* adsorbate-free Ir (111) facet, surface Ir atom (bonded to 9 Ir, and to Ru of the adsorbate; level with the adsorbate-free surface's top heavy atom; one of 3 alike) beside intact adsorbed RuCp2, coverage 0.98 × 10¹⁴ cm⁻²: r2SCAN ΔSCF on r2SCAN+rVV10 geometries (remark: its lab check passed, but had no case like this; partly dissociated, with a bond stretched by over 18%; at best metastable, as a reacted form is lower) Ir 4f7/2 binding energy (referenced to the Fermi level, calibrated to one measured line) 60.47 eV, Ir 4f7/2 chemical shift referenced to the substrate's own Ir 4f7/2 line -0.34 eV, initial-state contribution to the substrate-referenced iridium 4f7/2 binding-energy shift -0.33 eV, screening component of the substrate-referenced iridium 4f7/2 binding-energy shift -0.01 eV